DFT results

amorphous InGaZnO4 cooled from the melt at 3 K/ps, O atom (bonded to 1 In, 1 Ga and 2 Zn; 3.90 Å from the defect) at interstitial H (charge -1; as a hydroxyl; nearest metals In at 2.5 Å, In at 2.5 Å, In at 2.7 Å, Zn at 2.8 Å and Zn at 2.8 Å)
functional: r2SCAN
remark: not checked against measurements; a learned potential made the glass; it may ionize in a larger cell; metals trap two of the electrons, and in HSE06 such forms are almost never as stable as charge +1; includes a lasting rearrangement of the glass; without the cell's charged background, about 0.2 eV higher per unit of positive charge; with the core hole its sign may differ
initial-state O 1s core-level shift (CLS) from the mean O binding energy in the defect-free film: 0.16 eV
O 1s BE shift (initial state only, same atom, defective minus pristine): 0.17 eV